Calculated properties

Q: What does r²SCAN-D4/SMD//B3LYP-D4 with 12 explicit outer waters give for the formation of [Zr(C<sub>4</sub>H<sub>4</sub>O<sub>5</sub>)(OH)<sub>2</sub>(H<sub>2</sub>O)<sub>2</sub>] from [Zr(OH)<sub>4</sub>(H<sub>2</sub>O)<sub>2</sub>] and C<sub>4</sub>H<sub>6</sub>O<sub>5</sub> in aqueous solution with release of 2 H<sub>2</sub>O (ligand, in any protonation state: L-malate) (remark: not checked against measurements, and ωB97M-V/SMD's mean absolute error on binding constants is 2.5 log units)?
A: The log10 of the equilibrium constant at 25 °C is 6.4.

Q: What does LC-ωPBE-D3(BJ)/SMD//B3LYP-D4 with no outer waters give for the aqueous equilibrium [Sn(C3H2O4)(OH)2(H2O)2] + C3H4O4 ⇌ [Sn(C3H2O4)2(H2O)2] + 2 H2O (ligand, in any protonation state: malonate) (remark: not checked against measurements, and ωB97M-V/SMD's mean absolute error on binding constants is 9.3 log units)?
A: The log10 of the equilibrium constant at 25 °C is 2.1.

Task: estimate the ωB97M-V/SMD//B3LYP-D4 with 12 explicit outer waters plus a DLPNO-CCSD(T) correction found without them result for the formation of [MoO<sub>2</sub>(C<sub>4</sub>H<sub>4</sub>O<sub>5</sub>)(OH)(H<sub>2</sub>O)]⁻ from [MoO<sub>3</sub>(OH)]⁻ and C<sub>4</sub>H<sub>6</sub>O<sub>5</sub> in water (ligand, in any protonation state: L-malate) (remark: not checked against measurements, and ωB97M-V/SMD's mean absolute error on binding constants is 2.5 log units).
Answer: log10 of the equilibrium constant at 25 °C 3.0

Task: estimate the ωB97M-V/SMD//B3LYP-D4 with 12 explicit outer waters result for the conversion of [NbO(H<sub>2</sub>PO<sub>4</sub>)(OH)<sub>2</sub>(H<sub>2</sub>O)<sub>2</sub>] to [NbO(H<sub>2</sub>PO<sub>4</sub>)<sub>2</sub>(OH)(H<sub>2</sub>O)<sub>2</sub>] in water with uptake of H<sub>3</sub>PO<sub>4</sub> and release of H<sub>2</sub>O (ligand, in any protonation state: phosphate) (remark: not checked against measurements, and ωB97M-V/SMD's mean absolute error on binding constants is 2.5 log units).
Answer: log10 of the equilibrium constant at 25 °C 3.2 and standard Gibbs energy of reaction at 25 °C -18.4 kJ/mol

Q: What does ωB97M-V/SMD//B3LYP-D4 with 12 explicit outer waters give for the aqueous equilibrium [VO2(H3PO4)(H2O)3]⁺ + H3PO4 ⇌ [VO(H2PO4)(H3PO4)(OH)(H2O)2]⁺ + H2O (ligand, in any protonation state: phosphate) (remark: not checked against measurements, and ωB97M-V/SMD's mean absolute error on binding constants is 2.5 log units; a species often fell apart among outer waters)?
A: The log10 of the equilibrium constant at 25 °C is -0.9 and the standard Gibbs energy of reaction at 25 °C is 5.4 kJ/mol.

Q: What does ωB97M-V/SMD//B3LYP-D4 with no outer waters give for the formation of [Hf(C<sub>3</sub>H<sub>4</sub>O<sub>3</sub>)(OH)<sub>4</sub>]²⁻ and 2 H<sub>2</sub>O from [Hf(OH)<sub>6</sub>]²⁻ and C<sub>3</sub>H<sub>6</sub>O<sub>3</sub> in aqueous solution (ligand, in any protonation state: L-lactate) (remark: not checked against measurements, and ωB97M-V/SMD's mean absolute error on binding constants is 9.3 log units)?
A: The log10 of the equilibrium constant at 25 °C is 14.3 and the standard Gibbs energy of reaction at 25 °C is -81.6 kJ/mol.

Task: estimate the LC-ωPBE-D3(BJ)/SMD//B3LYP-D4 with no outer waters result for the aqueous ligand substitution [NbO(O<sub>2</sub>)<sub>2</sub>(H<sub>2</sub>O)<sub>2</sub>]⁻ + H<sub>2</sub>O<sub>2</sub> → [Nb(O<sub>2</sub>)<sub>3</sub>(H<sub>2</sub>O)<sub>2</sub>]⁻ + H<sub>2</sub>O (ligand, in any protonation state: peroxide) (remark: not checked against measurements, and ωB97M-V/SMD's mean absolute error on binding constants is 9.3 log units).
Answer: log10 of the equilibrium constant at 25 °C 2.4

Q: What does r²SCAN-D4/SMD//B3LYP-D4 with 12 explicit outer waters give for WO(OH)3(H2O)2 + C4H6O6 = WO(C4H4O6)(OH)(H2O) + 3 H2O (aqueous) (ligand, in any protonation state: L-tartrate) (remark: not checked against measurements, and ωB97M-V/SMD's mean absolute error on binding constants is 2.5 log units)?
A: The log10 of the equilibrium constant at 25 °C is 4.2.

Q: What does ωB97M-V/C-PCM//B3LYP-D4 with no outer waters give for the conversion of [Sb(H<sub>3</sub>SiO<sub>4</sub>)(OH)<sub>2</sub>] to [Sb(H<sub>3</sub>SiO<sub>4</sub>)<sub>2</sub>(OH)(H<sub>2</sub>O)] by uptake of one H<sub>4</sub>SiO<sub>4</sub> molecule in water (ligand, in any protonation state: silicate) (remark: not checked against measurements, and ωB97M-V/SMD's mean absolute error on binding constants is 9.3 log units)?
A: The log10 of the equilibrium constant at 25 °C is 1.6.

Task: estimate the DLPNO-CCSD(T)/CBS//B3LYP-D4 plus ωB97M-V/SMD solvation with no outer waters result for the aqueous ligand exchange reaction [WO<sub>4</sub>]²⁻ + C<sub>4</sub>H<sub>6</sub>O<sub>5</sub> → [WO<sub>2</sub>(C<sub>4</sub>H<sub>3</sub>O<sub>5</sub>)(OH)]²⁻ + H<sub>2</sub>O (ligand, in any protonation state: L-malate) (remark: not checked against measurements, and ωB97M-V/SMD's mean absolute error on binding constants is 9.3 log units).
Answer: log10 of the equilibrium constant at 25 °C 13.9

Task: estimate the r²SCAN-D4/SMD//B3LYP-D4 with no outer waters result for the aqueous ligand exchange reaction [Hf(HPO<sub>4</sub>)(OH)<sub>4</sub>(H<sub>2</sub>O)]²⁻ + H<sub>3</sub>PO<sub>4</sub> → [Hf(HPO<sub>4</sub>)(H<sub>2</sub>PO<sub>4</sub>)(OH)<sub>3</sub>(H<sub>2</sub>O)]²⁻ + H<sub>2</sub>O (ligand, in any protonation state: phosphate) (remark: not checked against measurements, and ωB97M-V/SMD's mean absolute error on binding constants is 9.3 log units).
Answer: log10 of the equilibrium constant at 25 °C 14.4

Task: estimate the PBE0-D3(BJ)/SMD//B3LYP-D4 with no outer waters result for the aqueous equilibrium [WO(OH)3(H2O)2] + H4SiO4 ⇌ [WO(H3SiO4)(OH)2(H2O)2] + H2O (ligand, in any protonation state: silicate) (remark: not checked against measurements, and ωB97M-V/SMD's mean absolute error on binding constants is 9.3 log units).
Answer: log10 of the equilibrium constant at 25 °C 2.1

Task: estimate the PBE0-D3(BJ)/SMD//B3LYP-D4 with no outer waters result for the aqueous equilibrium [WO2(C6H4O2)(OH)(H2O)]⁻ + C6H6O2 ⇌ [WO(C6H4O2)2(OH)]⁻ + 2 H2O (ligand, in any protonation state: catecholate) (remark: not checked against measurements, and ωB97M-V/SMD's mean absolute error on binding constants is 9.3 log units).
Answer: log10 of the equilibrium constant at 25 °C 2.3

Q: What does ωB97M-V/SMD//B3LYP-D4 with no outer waters give for the uptake of one C<sub>2</sub>H<sub>2</sub>O<sub>4</sub> by [Ge(C<sub>2</sub>O<sub>4</sub>)(OH)<sub>3</sub>(H<sub>2</sub>O)]⁻ in water, releasing 2 H<sub>2</sub>O and forming [Ge(C<sub>2</sub>O<sub>4</sub>)<sub>2</sub>(OH)(H<sub>2</sub>O)]⁻ (ligand, in any protonation state: oxalate) (remark: not checked against measurements, and ωB97M-V/SMD's mean absolute error on binding constants is 9.3 log units)?
A: The log10 of the equilibrium constant at 25 °C is 8.8 and the standard Gibbs energy of reaction at 25 °C is -50.4 kJ/mol.

Q: What does ωB97M-V/SMD//B3LYP-D4 with 12 explicit outer waters give for the formation of [Hf(C<sub>3</sub>H<sub>2</sub>O<sub>4</sub>)<sub>2</sub>(OH)<sub>2</sub>]²⁻ and 2 H<sub>2</sub>O from [Hf(C<sub>3</sub>H<sub>2</sub>O<sub>4</sub>)(OH)<sub>4</sub>]²⁻ and C<sub>3</sub>H<sub>4</sub>O<sub>4</sub> in aqueous solution (ligand, in any protonation state: malonate) (remark: not checked against measurements, and ωB97M-V/SMD's mean absolute error on binding constants is 2.5 log units)?
A: The log10 of the equilibrium constant at 25 °C is 9.3 and the standard Gibbs energy of reaction at 25 °C is -52.9 kJ/mol.

Q: What does PBE0-D3(BJ)/SMD//B3LYP-D4 with 12 explicit outer waters give for the formation of [WO<sub>2</sub>(C<sub>7</sub>H<sub>4</sub>O<sub>3</sub>)(OH)(H<sub>2</sub>O)]⁻ from [WO<sub>3</sub>(OH)]⁻ and C<sub>7</sub>H<sub>6</sub>O<sub>3</sub> in water (ligand, in any protonation state: salicylate) (remark: not checked against measurements, and ωB97M-V/SMD's mean absolute error on binding constants is 2.5 log units)?
A: The log10 of the equilibrium constant at 25 °C is 2.3.

Q: What does ωB97M-V/SMD//B3LYP-D4 with no outer waters give for the aqueous equilibrium [WO2(HPO4)(OH)(H2O)2]⁻ + H3PO4 ⇌ [WO2(H2PO4)2(OH)(H2O)]⁻ + H2O (ligand, in any protonation state: phosphate) (remark: not checked against measurements, and ωB97M-V/SMD's mean absolute error on binding constants is 9.3 log units)?
A: The log10 of the equilibrium constant at 25 °C is 6.9 and the standard Gibbs energy of reaction at 25 °C is -39.4 kJ/mol.

Task: estimate the ωB97M-V/SMD//B3LYP-D4 with no outer waters result for the reaction [Hf(OH)<sub>2</sub>(H<sub>2</sub>O)<sub>6</sub>]²⁺ + C<sub>2</sub>H<sub>6</sub>O<sub>2</sub> ⇌ [Hf(C<sub>2</sub>H<sub>5</sub>O<sub>2</sub>)(OH)(H<sub>2</sub>O)<sub>6</sub>]²⁺ + H<sub>2</sub>O in aqueous solution (ligand, in any protonation state: ethylene glycol) (remark: not checked against measurements, and ωB97M-V/SMD's mean absolute error on binding constants is 9.3 log units).
Answer: log10 of the equilibrium constant at 25 °C 0.2 and standard Gibbs energy of reaction at 25 °C -1.1 kJ/mol